Computed values

InGaZnO4 (amorphous, low density, 5.24 g/cm³), Ga atom (bonded to 4 O; 1.80 Å from the defect) at an O vacancy (charge 0; the missing O was bonded to 2 Ga and 1 Zn; nearest metals Ga at 1.7 Å, Ga at 1.8 Å, Zn at 1.9 Å, Zn at 2.9 Å and Zn at 3.6 Å) | LAK on r²SCAN geometries (remark: such values missed their lab check; a learned potential made the glass) | quadrupole coupling C_Q of ⁷¹Ga -18.5 MHz